Computed values

## NbSe2, sheet, +1.5% uniaxial strain in its plane, at right angles to a shortest lattice vector, other dimensions held
optB88-vdW results
DOS within ~0.2 eV of E_F: 0.958 states/eV per atom
strain energy per atom: 2.258 meV/atom
uniaxial stress (tension positive): 1.290 N/m

## SrFeCO2 (space group P4/mmm), ferromagnetically ordered
DFT (PBE) results
mean atomic volume: 11.9 Å3/atom

## CsSrWNbO6 (space group F-43m)
SevenNet-l3i5 (machine-learned potential) results
lowest optical phonon frequency at Γ (imaginary shown as negative): 36.69 1/cm

## wurtzite BP (space group P63mc)
SCAN results
electron effective mass: 0.34 m_e
experimental value: BP (zincblende, F-43m): electron mass 0.67 m_e (300 K)